DFT results

monoclinic Mg₂Si₂As₃P (space group #5) / DFT-r2SCAN / electron-phonon coupling λ with 0.1 electrons per atom in r2SCAN: 1.12 / logarithmic mean energy of the phonons that couple with 0.1 electrons per atom in r2SCAN: 12.6 meV / superconducting temperature by anisotropic theory with 0.1 electrons per atom in r2SCAN: 12.2 K / superconducting temperature with 0.1 electrons per atom in r2SCAN: 12.0 K
KInO (space group C2/m) / DFT-r2SCAN / electron-phonon coupling λ with 0.1 electrons per atom in r2SCAN: 0.41 / logarithmic mean energy of the phonons that couple with 0.1 electrons per atom in r2SCAN: 15.9 meV / superconducting temperature by anisotropic theory with 0.1 electrons per atom in r2SCAN: 0.8 K / superconducting temperature with 0.1 electrons per atom in r2SCAN: 0.7 K